We ran DD-PBE0 on HSE06 geometries on Ge on N's site in wurtzite GaN in P63mc (charge 0, spin 1/2, about C1 symmetry, nucleus: Ga with 4 N at 1.93 to 1.95 Å, 4.94 Å from the atom with the most spin) (remark: the isotropic part lacks core polarization) and found that its ⁶⁹Ga isotropic hyperfine coupling is 26.6 MHz and its ⁶⁹Ga anisotropic hyperfine parameter b (A∥ = a + 2b) is 3.00 MHz.
We ran HSE06 on the Si_{Ga}–Va_{Ga} pair in β-gallium sesquioxide (charge -1, spin 1/2, on the Ga site with 4 O at a mean 1.84 Å and the Ga site with 4 O at a mean 1.84 Å, about Cs symmetry, nucleus: Ga with 6 O at 1.91 to 2.12 Å, 2.01 Å from the atom with the most spin) (remark: this charge is never the stable one; the isotropic part lacks core polarization) and found that its ⁶⁹Ga isotropic hyperfine coupling is -79.3 MHz and its ⁶⁹Ga anisotropic hyperfine parameter b (A∥ = a + 2b) is 0.73 MHz.